{"compound": "amorphous In-Zn oxide (In:Zn = 2:1)", "system": "metal with a share of the trapped electrons at interstitial H (charge -1; with two electrons trapped on metals)", "method": "LAK ΔSCF on r2SCAN geometries", "remark": "not checked against measurements; a learned potential made the glass; most sites may ionize in a larger cell; some sites aren't minima in HSE06; some sites include a lasting rearrangement of the glass; most sites are probably less stable than at charge +1", "scatter (1σ) of the core-level Zn 2p binding-energy shift (over 6 sites where that is Zn) [eV]": 0.28}
{"compound": "O(2×2)/Ru(0001) surface with hcp-site O at 1/4 ML coverage", "system": "C atom (bonded to 2 H, C and Si) of intact adsorbed Si(nPr)(OMe)3, surface coverage 0.57 nm⁻²", "method": "PBEsol ΔSCF on r2SCAN+rVV10 geometries", "remark": "its lab check passed, but had no case like this", "core-level C 1s binding energy (from the Fermi level, calibrated to one measured line) [eV]": 284.45}
{"compound": "monoclinic HfO2", "space_group": "P21/c", "system": "Ti on Hf's site next to a vacancy of O, on the O site with 3 Hf neighbours at a mean 2.08 Å, net spin 0 μB at charge +2 and 1 μB at charge +1", "method": "DD-r2SCAN + one-dimensional multiphonon theory with HSE06 coupling", "remark": "from an extrapolated curve; other routes probably dominate; such values missed their lab check badly, and real capture can be far faster", "direct multiphonon capture cross-section at 300 K (electron capture at charge +2) [cm²]": 9.7e-22}
{"compound": "second transition state in the aqueous cleavage of the Ga-O bond of Ga(OH)2(H2O)-OSi(OH)3 (a cluster model of a silicate of Ga) by H2O2 (keeping its O-O bond)", "system": "3 further explicit waters, etchant at 1 mol/L, a path on which the metal first binds the new group; at this point: 2 H transfers", "method": "B3LYP-D4/C-PCM", "Ga-O distance (bond to the leaving group) [Å]": 1.849, "magnitude of the imaginary frequency [cm-1]": 395}
{"compound": "bulk-phase Ni", "space_group": "Fm-3m", "system": "etch reaction Ni(s) + 2 CO(g) → Ni(CO)2(g)", "method": "r2SCAN+rVV10", "remark": "not checked against measurements", "overall reaction energy per atom removed [eV]": 0.34}
{"compound": "clean rhodium (111) surface", "system": "reaction AlMe2(OiPr) → AlMe(OiPr)* + Me* (dissociative adsorption), 0.99 nm² slab cell", "method": "r2SCAN+rVV10", "remark": "r2SCAN+rVV10's magnetism here may be an artefact", "zero-point correction to the reaction energy (from the separated reactants to the product) [eV]": -0.02}
{"compound": "α-alumina", "system": "Ca substitutional on Al (CaAl), charge +2, spin 3/2, about C3 symmetry, nucleus: O with 4 Al at 1.88 to 2.13 Å and 1 O at 2.14 Å, with the most spin, mean of 3 alike", "method": "r2SCAN on HSE06 geometries", "remark": "the ground state is unsure; in a test radical the isotropic part was over 25% off the all-electron value", "isotropic ¹⁷O hyperfine coupling a [MHz]": -24.8, "axial ¹⁷O hyperfine coupling b (A∥ = a + 2b) [MHz]": -23.2}
{"compound": "NbC (niobium carbide)", "space_group": "Fm-3m, cubic", "system": "Ag diffusion via vacancies, occupying the C lattice site, associated with a missing C atom", "method": "RPBE on r2SCAN geometries", "remark": "not checked against measurements; the ideal crystal is unstable in this method", "solute-vacancy binding energy (positive if they attract) [eV]": 0.02}